Simulation summary

ordered Zr0.5Ti0.5Ge0.5Si1.5 in C2, monoclinic, (100)-oriented surface, 8.6 Å film / DFT-LDA / average nearest-neighbor distance ⟨dNN⟩ 2.516 Å / film thickness (nucleus to nucleus) 6.706 Å / closest atom–atom distance 2.401 Å
ordered Na0.5Li0.5AlSe2 in C2221, orthorhombic, (110)-oriented surface, 13.2 Å film / DFT (PBEsol) / average nearest-neighbor distance ⟨dNN⟩ 2.418 Å / film thickness (nucleus to nucleus) 11.07 Å / closest atom–atom distance 2.304 Å
Ti2HfCN2 in I4/mmm, tetragonal, (110)-oriented surface, 6.6 Å film / DFT (PBE) / average nearest-neighbor distance ⟨dNN⟩ 2.104 Å / film thickness (nucleus to nucleus) 4.616 Å / closest atom–atom distance 2.009 Å
rutile-type ruthenium(IV) oxide, (100)-oriented surface, 4.5 Å film / DFT (PBEsol) / average nearest-neighbor distance ⟨dNN⟩ 1.881 Å / film thickness (nucleus to nucleus) 3.950 Å / closest atom–atom distance 1.878 Å
bcc Fe in Im-3m, (001) surface, 4.2 Å film / DFT (PBE) / average nearest-neighbor distance ⟨dNN⟩ 2.453 Å / film thickness (nucleus to nucleus) 2.817 Å / closest atom–atom distance 2.453 Å
AgSi4 in Fmmm, orthorhombic, (100)-oriented surface, 4.9 Å film / DFT (PBEsol) / average nearest-neighbor distance ⟨dNN⟩ 2.426 Å / film thickness (nucleus to nucleus) 2.964 Å / closest atom–atom distance 2.397 Å
InGa2As3 in Cmc21, orthorhombic, (110)-oriented surface, 8.0 Å film / DFT (PBEsol) / average nearest-neighbor distance ⟨dNN⟩ 2.454 Å / film thickness (nucleus to nucleus) 7.431 Å / closest atom–atom distance 2.390 Å
BaLaGaO4 in I4mm, (100) surface, 7.9 Å film / DFT (PBE) / average nearest-neighbor distance ⟨dNN⟩ 2.144 Å / film thickness (nucleus to nucleus) 6.538 Å / closest atom–atom distance 1.885 Å
MnPBr in Pca21, (100) surface, 11.7 Å film / DFT (PBE) (remark: not the ground state) / average nearest-neighbor distance ⟨dNN⟩ 2.306 Å / film thickness (nucleus to nucleus) 13.24 Å / closest atom–atom distance 2.171 Å
CsTlAgTiF6 in F-43m, cubic / DFT (PBE) / average nearest-neighbor distance ⟨dNN⟩ 2.276 Å
B1 magnesium oxide, (110)-oriented surface, 10.4 Å film / DFT (PBEsol) / average nearest-neighbor distance ⟨dNN⟩ 2.051 Å / film thickness (nucleus to nucleus) 8.850 Å / closest atom–atom distance 2.007 Å
YSc5N6 in C2/m, monoclinic, (100)-oriented surface, 20.6 Å film / DFT (PBE) / average nearest-neighbor distance ⟨dNN⟩ 2.240 Å / film thickness (nucleus to nucleus) 18.39 Å / closest atom–atom distance 2.190 Å
Ga2In3As5 in R3m, (11-20) surface, 8.4 Å film / DFT (r2SCAN) / average nearest-neighbor distance ⟨dNN⟩ 2.513 Å / film thickness (nucleus to nucleus) 7.118 Å / closest atom–atom distance 2.425 Å
SnGeTe2 in Cm, (010) surface, 8.6 Å film / DFT (PBEsol) / average nearest-neighbor distance ⟨dNN⟩ 2.821 Å / film thickness (nucleus to nucleus) 6.646 Å / closest atom–atom distance 2.766 Å
MoNiSi, (110)-oriented slab, about 10 Å thick (on the ordered crystal's own axes), with Cr for the outermost Mo / DFT (PBE) / average nearest-neighbor distance ⟨dNN⟩ 2.354 Å / thickness t measured between outermost atomic centres 8.088 Å / distance from a substituted site to the nearest host atom in the film 2.455 Å
Na2LiSbO4 in P-6m2, (11-20) surface, 5.4 Å film / DFT (PBEsol) / average nearest-neighbor distance ⟨dNN⟩ 1.940 Å / film thickness (nucleus to nucleus) 4.748 Å / closest atom–atom distance 1.780 Å
copper(I) sulfide, (001)-oriented slab, about 8 Å thick, with Au for the outermost Cu / DFT (PBEsol) / average nearest-neighbor distance ⟨dNN⟩ 2.253 Å / thickness t measured between outermost atomic centres 6.974 Å / distance from a substituted site to the nearest host atom in the film 2.223 Å
Ga2AlAs3 in Imm2, orthorhombic, (100)-oriented surface, 10.0 Å film / DFT (r2SCAN) / average nearest-neighbor distance ⟨dNN⟩ 2.436 Å / film thickness (nucleus to nucleus) 8.472 Å / closest atom–atom distance 2.417 Å
bismuth antimonide in R3m, rhombohedral, (11-20)-oriented surface, 6.7 Å film / DFT (PBEsol) / average nearest-neighbor distance ⟨dNN⟩ 2.856 Å / film thickness (nucleus to nucleus) 4.209 Å / closest atom–atom distance 2.758 Å
chalcopyrite CuGaS2 in I-42d, (110) surface, 5.7 Å film / DFT (PBE) / average nearest-neighbor distance ⟨dNN⟩ 2.251 Å / film thickness (nucleus to nucleus) 4.343 Å / closest atom–atom distance 2.202 Å
CsCl-type TaW, (110)-oriented surface, 11.5 Å film / DFT (PBE) / average nearest-neighbor distance ⟨dNN⟩ 2.766 Å / film thickness (nucleus to nucleus) 9.079 Å / closest atom–atom distance 2.752 Å
cubic TiS2 in Fd-3m, (001) surface, 12.0 Å film / DFT (PBE) / average nearest-neighbor distance ⟨dNN⟩ 2.370 Å / film thickness (nucleus to nucleus) 10.23 Å / closest atom–atom distance 2.298 Å
MoRu in P-6m2, hexagonal, (11-20)-oriented surface, 5.5 Å film / DFT (PBE) / average nearest-neighbor distance ⟨dNN⟩ 2.591 Å / film thickness (nucleus to nucleus) 3.792 Å / closest atom–atom distance 2.585 Å
LiTiO2 in I41/amd, (001) surface, 4.2 Å film / DFT (r2SCAN) / average nearest-neighbor distance ⟨dNN⟩ 2.011 Å / film thickness (nucleus to nucleus) 2.176 Å / closest atom–atom distance 1.998 Å
wurtzite aluminum nitride, (11-20)-oriented surface, 4.7 Å film / DFT (PBE) / average nearest-neighbor distance ⟨dNN⟩ 1.834 Å / film thickness (nucleus to nucleus) 3.127 Å / closest atom–atom distance 1.804 Å
diniobium carbide in P-3m1, trigonal, (11-20)-oriented surface, 4.7 Å film / DFT (PBE) / average nearest-neighbor distance ⟨dNN⟩ 2.098 Å / film thickness (nucleus to nucleus) 2.976 Å / closest atom–atom distance 2.066 Å
orthorhombic ZnSiN2 in Pna21, (010) surface, 15.6 Å film / DFT (PBEsol) / average nearest-neighbor distance ⟨dNN⟩ 1.792 Å / film thickness (nucleus to nucleus) 14.49 Å / closest atom–atom distance 1.652 Å
α-Al2O3 in R-3c, (0001) surface, 6.6 Å film / DFT (PBE) / average nearest-neighbor distance ⟨dNN⟩ 1.793 Å / film thickness (nucleus to nucleus) 4.380 Å / closest atom–atom distance 1.704 Å
NaAgCl2 in P4/mmm, tetragonal, (110)-oriented surface, 8.3 Å film / DFT (PBEsol) / average nearest-neighbor distance ⟨dNN⟩ 2.722 Å / film thickness (nucleus to nucleus) 5.732 Å / closest atom–atom distance 2.642 Å
FePTe3 in C2/m, monoclinic, freestanding sheet, 2 layers / rVV10 (remark: doubtful) / average nearest-neighbor distance ⟨dNN⟩ 2.515 Å / thickness t measured between outermost atomic centres 9.494 Å / average layer spacing d_avg 6.420 Å
ordered Ta0.5Nb0.5N in P-3m1, trigonal, (10-10)-oriented surface, 10.1 Å film / DFT (PBE) / average nearest-neighbor distance ⟨dNN⟩ 2.105 Å / film thickness (nucleus to nucleus) 8.574 Å / closest atom–atom distance 1.983 Å
rock-salt SrSe in Fm-3m, (110) surface, 11.0 Å film / DFT (PBEsol) / average nearest-neighbor distance ⟨dNN⟩ 3.032 Å / film thickness (nucleus to nucleus) 8.775 Å / closest atom–atom distance 2.982 Å